Calculated properties

clean Ge(001) 2×1, neutral Se atom on Ge's site, 1.28 nm² cell by r2SCAN+rVV10 → ⟨d(Se–host)⟩ for the bonds of Se in the top atomic layer 2.56 Å, d_mean of the Se–host bonds, Se in the 2nd atomic layer 2.59 Å, average Se bond length to host neighbours, layer 3 (between dimer rows) 2.63 Å, mean selenium–host bond length in the third atomic layer under a dimer row 2.57 Å, mean bond length of Se to its host neighbors in the fourth layer, inter-row site 2.63 Å, d_avg of the Se–host bonds with Se in atomic layer 6 2.61 Å